gas-phase dissociative ionization e⁻ + Si(OH)3(OEt) → Si(OH)3 + OEt⁺ (rearranged) + 2 e⁻
functional: PBE0-D3(BJ)//ωB97X-D3(BJ)
remark: not checked against measurements
thermochemical threshold energy at 0 K: 11.38 eV

amorphous SiO₂ with 4.1 OH/nm², inhibitor layer of HCOOH (bound by HCOOH + OH* → CHO2* + H2O), inhibitor coverage 0.7 nm⁻² (molecules), 1.45 nm² cell
functional: r2SCAN+rVV10
remark: one patch of a glass that a learned potential made; the slab has a lower form
fraction of the surface covered by the molecules' van der Waals spheres: 0.10
diameter of the widest opening: 12.0 Å
mean height of the molecules' top atoms above the surface: 1.3 Å

[Cu(C₂H₂O₂S)(H₂O)₃] in aqueous solution, square pyramidal, doublet, ligand bound by 1 carboxyl O and 1 thiol S; ligand, in any protonation state: thioglycolate
functional: B3LYP-D4/C-PCM with no outer waters
O-H bond length of the most positive H: 0.972 Å
zero-point energy: 300.3 kJ/mol
coordination number of Cu: 5

Y_Hf–V_O complex at the 180° (100) domain wall in orthorhombic Pca2_1 Hf₀.₅Zr₀.₅O₂, cation-ordered with planes alternating along c, tetragonal motif reversed, polar layers in registry, wall area per complex 51 Å², charge state +1, constituents at (0, 0, 0) and (-0.25, -0.25, 0.25) in the nonpolar reference structure, 3-fold site on the O sublattice
functional: LDA on r2SCAN+rVV10 geometries
remark: not checked against measurements; uncorrected for its images' field, which can attract the wall
size of its energy difference between the two domains: 0.008 eV

a-InGaZnO₄, Ga atom (bonded to 4 O at 1.83 to 1.90 Å), pristine, quenched model 2
functional: r²SCAN
remark: such values missed their lab check; a learned potential made the glass
quadrupole coupling C_Q of ⁷¹Ga: -16.5 MHz
field-gradient asymmetry η: 0.68

gas-phase dissociative ionization e⁻ + RhMe(CO)4 → RhMe(CO)3 + CO⁺ + 2 e⁻
functional: ωB97M-V//ωB97X-D3(BJ)
remark: not checked against measurements
thermochemical threshold energy at 0 K: 14.66 eV

Cl-terminated Si(100)-(2×1) (one Cl per dimer atom), O atom (in O2S; bonded to S, and to Si of the surface) of reacted SO2 (inserted into a surface Si-Si bond), surface coverage 0.85 nm⁻²
functional: r2SCAN+rVV10
remark: other products may be lower
bond length O-S: 1.65 Å
bond length O-Si (to the surface): 1.67 Å
height above the adsorbate-free surface's top heavy atom: -1.0 Å

polar o-ZrO₂ co-doped on the cation sublattice with Y (6.25%) and Ta (6.25%), biaxially strained (+2%) (001) film, one Zr₂₈Y₂Ta₂O₆₄ special quasi-random supercell, monodomain state, direction 1 the long axis and direction 3 the polar axis, with P measured from fluorite
functional: r2SCAN+rVV10
remark: not checked against measurements
piezoelectric constant e33: -2.40 C/m²
piezoelectric constant e31: -3.33 C/m²
piezoelectric constant e32: -2.32 C/m²
piezoelectric constant e15: -0.59 C/m²
piezoelectric constant e24: 0.56 C/m²

gaseous WCl3(OH), name: trichloro(hydroxo)tungsten
functional: ωB97M-V//ωB97X-D3(BJ)
remark: not checked against measurements
vertical ionization energy: 8.21 eV
adiabatic ionization energy: 7.78 eV
vertical electron affinity: 1.17 eV
adiabatic electron affinity: 2.12 eV
anion vertical detachment energy: 3.05 eV

vapor-phase conversion of SiCl(CH₃)₃ and SiH₃N(CH₃)₂ into SiCl(CH₃)₂(N(CH₃)₂) and SiH₃CH₃ via exchange of ligands
functional: ωB97X-D3(BJ)
reaction entropy at 298 K and 1 bar: -10.9 J/(mol K)
zero-point contribution to the reaction enthalpy: 0.5 kJ/mol

nitrogen-doped 4H-SiC (P6_3mc) containing 1.0×10²¹ cm⁻³ of substitutional N_C (2.08% of that sublattice), periodic supercell, dopant charge state q = 0, k site next to 4 Si, undoped r2SCAN cell parameters, site point group 3m, SOC not included
functional: TASK on r2SCAN geometries
remark: not checked against measurements; another form is close in energy, and other methods may prefer it
Fermi level above the conduction band edge: 0.396 eV

anatase TiO₂:La,Cl (1 La replacing Ti, 1 Cl replacing O, 8-formula-unit cell), lowest-energy configuration found, relaxed to zero stress, space group Cm
functional: r2SCAN+rVV10
remark: not checked against measurements; the anatase cell is partly reconstructed; its symmetry isn't settled
effective coordination number of Ti: 4.8
largest displacement of Ti from its ideal site: 0.60 Å
largest displacement of Cl from its ideal site: 0.24 Å
largest displacement of O from its ideal site: 1.00 Å